Simulation summary

(110)-oriented Ag<sub>2</sub>Cu<sub>3</sub>F<sub>8</sub> surface [C2/m], 5.1 Å thick / HSE12s / computed electronic band gap: 4.57 eV
Cd<sub>3</sub>Hg<sub>3</sub>S<sub>4</sub>Se<sub>2</sub> [P3m1], neutral missing Se atom (next to 4 Hg), cell size N<sub>atoms</sub> = 36 / DFT (LDA) / computed ε(lowest unoccupied) − ε(highest occupied): 0.533 eV
In<sub>3</sub>Al<sub>2</sub>P<sub>3</sub>As<sub>2</sub> [Imm2], neutral missing Al atom (next to 2 As and 2 P), cell size N<sub>atoms</sub> = 30 / DFT (r2SCAN) / mean radial shift ⟨Δr⟩ of the defect's first neighbours (negative if inward): -0.081 angstrom / largest host-atom relaxation distance: 0.215 angstrom
W<sub>3</sub>VS<sub>6</sub>Se<sub>2</sub> [Imm2] / GFN1-xTB (tight binding) (remark: doubtful: it relaxed to a cell whose proportions differ from the given one's by over 8%) / electronic density of states near the Fermi level (within about 0.4 eV): 0.477 states/eV per atom